1. reaction Hf(N(CH3)2)Cp(NH)* → Hf(HN(CH3)2)CpN* on Hf/N-terminated HfN(100): rev-vdW-DF2 (remark: this method puts whole depositions too far uphill) ΔE of reaction with adsorbates at infinite separation 2.09 eV
2. conversion of adsorbed C2H5 and adsorbed oxygen into adsorbed C2H4 and adsorbed OH on Ir(100): optB88-vdW//rev-vdW-DF2 (remark: not checked against measurements) ΔE of reaction with adsorbates at infinite separation -0.55 eV
3. transfer of one oxygen atom from HCOOH* to the surface, leaving CHOH*, on Mo(110) initially covered with 2.3 EtCp groups/nm², surface cell area 1.75 nm²: RPBE//rev-vdW-DF2 (remark: not checked against measurements) ΔE of reaction with adsorbates at infinite separation -0.49 eV
4. hydroxylated α-Al2O3(0001), with 15.3 bridging OH per nm², reaction O-H* + (O)2Al(OiPr)* → (O)3Al* + iPrOH (later ligand exchange; following O-H* + AlMe2(OiPr) → O-AlMe(OiPr)* + CH4 and then O-H* + O-AlMe(OiPr)* → (O)2Al(OiPr)* + CH4; the grafted Al is bonded to two O and one OH of the surface), 1.37 nm² cell: r2SCAN+rVV10 (remark: not checked against measurements) net reaction energy to the desorbed, separated products 1.90 eV, energy of reaction to the adsorbed products (desorption not included) 0.41 eV, product desorption energy 1.50 eV
5. clean (001) surface of germanium with 2×1 periodicity, reaction Pb (adatom) + Ge (top layer) → Pb (top layer) + Ge (adatom) (an adatom's exchange into the top layer), 2.56 nm² surface cell: r2SCAN+rVV10 (remark: not checked against measurements) reaction energy 0.23 eV
6. bare cubic TaN(100), distorted, etch step *NH2 + *NH → *N + NH3(g) (NH3 forming from NH2 and a neighbouring NH; once the site has reacted with 3 HCl), 1.54 nm² surface cell: r2SCAN+rVV10 (remark: not checked against measurements; its electronic state is in doubt; other bonds change too; the ideal slab's distortion is peculiar to this cell; the initial surface may have a lower form; the reference surface relaxed to a lower form) reaction energy (to separated products), optimal site found 0.99 eV
7. ZnF2(110) carrying one additional ZnF2 formula unit, ligand transfer F* + SiCl2(CH3)2 → Cl* + SiFCl(CH3)2, which hands Cl to the added Zn atom (originally bonded to 5 F), 1.65 nm² surface cell: HSE06-D3(BJ)//r2SCAN+rVV10 (remark: not checked against measurements; the product has a lower form) energy of reaction between the separated reactants and the separated products -0.63 eV, E_des of the gaseous product 1.20 eV
8. the reaction CH3CCHC* → CH2CCHC* + H* on Al-terminated Ni2Al3(10-11): optB88-vdW//rev-vdW-DF2 (remark: not checked against measurements) ΔE of reaction with adsorbates at infinite separation 0.17 eV
9. SiH2CH3–H bond-breaking step SiH3CH3* → SiH2CH3* + H* on Si-terminated TaSi2(10-12) with 3.9 N(CH3)2 nm⁻² preadsorbed, surface cell area 1.53 nm²: optB88-vdW//rev-vdW-DF2 (remark: not checked against measurements; an adsorbed state may be short-lived; the surface itself rearranges) ΔE of reaction with adsorbates at infinite separation -0.69 eV
10. elementary step Al(N(CH3)2)3F* → Al(N(CH3)2)3* + F* over the Al–Ru-terminated (110) surface of RuAl: RPBE//rev-vdW-DF2 (remark: this method puts whole depositions too far uphill) ΔE of reaction with adsorbates at infinite separation 0.24 eV
11. dissociation of adsorbed CH3O into adsorbed CH3 and O on Si/Ti-terminated C54 TiSi2(131) (a < b < c setting): optB88-vdW//rev-vdW-DF2 (remark: not checked against measurements) ΔE of reaction with adsorbates at infinite separation -1.13 eV
12. surface step NH3* + F* → NH2* + HF* on the Ni/Si-terminated (010) surface of NiSi, indexed with axes b < a < c: r2SCAN+rVV10//rev-vdW-DF2 (remark: not checked against measurements) ΔE of reaction with adsorbates at infinite separation 1.72 eV
13. reaction Co(EtCp)2* + H* → Co(EtCp)* + EtCpH* on Co/Si-terminated CoSi2(110), EtCpH: 1-ethylcyclopentadiene: rev-vdW-DF2 (remark: this method puts whole depositions too far uphill) ΔE of reaction with adsorbates at infinite separation -1.86 eV
14. the reaction ScCp2Cl* → ScCp2* + Cl* on Sc/Si-terminated ScSi(010) (axes c < a < b): rev-vdW-DF2 (remark: this method puts whole depositions too far uphill) ΔE of reaction with adsorbates at infinite separation -0.10 eV
15. surface decomposition of CH3C(CH)CH3* to CH3C(C)CH3* + H* on the Si termination of Mo5Si3(110): r2SCAN+rVV10//rev-vdW-DF2 (remark: not checked against measurements) ΔE of reaction with adsorbates at infinite separation -0.36 eV
16. surface decomposition of CH2C(CH2)NH2* to CH2C(CH2)NH* + H* on the Al termination of NiAl(100): RPBE//rev-vdW-DF2 (remark: not checked against measurements) ΔE of reaction with adsorbates at infinite separation -0.80 eV
17. clean (001) surface of germanium with 2×1 periodicity, reaction Si3H8(g) → SiH(SiH3)2* + H* (dissociative adsorption; SiH(SiH3)2 goes to the Sn atom and H to the Ge atom) at neighbouring atoms of two dimers in one row (bare Ge and bare Sn), 2.56 nm² surface cell: RPBE//r2SCAN+rVV10 (remark: not checked against measurements; a state with two lone dangling bonds may have a lower, spin-polarized form) E_rxn (product vs. separated reactants) -0.20 eV
18. amorphous La2Si2O7, reaction Si-O + H2 → Si-H + H-O of one molecule with one Si-O bond, at one 1.63 Å bond picked for a low transition state, with the attacked Si bonded to 4 O, and the leaving O to 1 Si and 2 La at angles of 99° and 124° to the bond: r2SCAN on r2SCAN+rVV10 geometries (remark: the same calculation in r2SCAN+rVV10 missed its lab check on reaction energies; a learned potential made the glass; other bonds change too; the search is unsure in glasses with a metal; includes a lasting rearrangement of the glass) reaction energy relative to the gas-phase molecule and the pristine glass (negative = exothermic) 0.66 eV
19. the reaction N2H4* → 2 NH2* on Rh(111) precovered with 1.9 (MeCp) per nm², 1.57 nm² cell: rev-vdW-DF2 (remark: not checked against measurements) ΔE of reaction with adsorbates at infinite separation -1.36 eV
20. LaAlO3 glass, reaction La-O + HCl → La-Cl + H-O of one molecule with one La-O bond, one bond selected for low ETS, r = 2.28 Å, CN(attacked La) = 6 O, CN(leaving O) = 3 La, θ(La–O–La) = 103° and 114° relative to the bond: r2SCAN on r2SCAN+rVV10 geometries (remark: the same calculation in r2SCAN+rVV10 missed its lab check on reaction energies; a learned potential made the glass; other bonds change too; the search is unsure in glasses with a metal; the molecule falls apart with no barrier; the attacked bond doesn't fully break) reaction energy relative to the gas-phase molecule and the pristine glass (negative = exothermic) -0.93 eV
21. amorphous SiO_x network with stoichiometry x = 1.5 (represented by Si44O66), reaction Si-Si + H2 → Si-H + H-Si of one molecule with one Si-Si bond, attack at Si bearing 2 O and 2 Si, leaving Si bearing 2 O and 2 Si at 97°, 115° and 117° to the reacting bond, one 2.36 Å bond chosen for low transition-state energy: r2SCAN on r2SCAN+rVV10 geometries (remark: the same calculation in r2SCAN+rVV10 missed its lab check on reaction energies; the glass is a bond-switching model) reaction energy relative to the gas-phase molecule and the pristine glass (negative = exothermic) 0.64 eV
22. CH3N(CH)CH* → CH3NCH* + CH* on Pt(111): r2SCAN+rVV10//rev-vdW-DF2 (remark: not checked against measurements) ΔE of reaction with adsorbates at infinite separation -0.59 eV
23. glassy AlOF, ligand transfer F* + Ga(CH3)3 → CH3* + GaF(CH3)2, which hands CH3 to a top Al atom (originally bonded to 4 F and 2 O), 1.39 nm² surface cell: ωB97M-V//r2SCAN+rVV10 (remark: not checked against measurements; one site of one small amorphous model; the ligand ends on another atom; the starting site has a lower form) energy of reaction between the separated reactants and the separated products 0.89 eV, E_des of the gaseous product 1.10 eV
24. otherwise H-covered Ge(001)-2×1, strained by −1.5% in its plane, reaction Cl* + H* → HCl(g) (recombinative desorption) at neighbouring atoms of two dimers in one row (Ge-Cl and Ge-H), 2.48 nm² cell: RPBE//r2SCAN+rVV10 (remark: not checked against measurements) net reaction energy to the desorbed, separated products 1.64 eV, energy of reaction to the adsorbed products (desorption not included) 1.91 eV, product desorption energy -0.27 eV